Calculated properties

1. gaseous ScMe2, name: dimethylscandium: ωB97M-V//ωB97X-D3(BJ) cation relaxation energy (E_relaxed − E_neutral geometry) -0.14 eV, E(anion, optimized) − E(anion, neutral geometry) -0.01 eV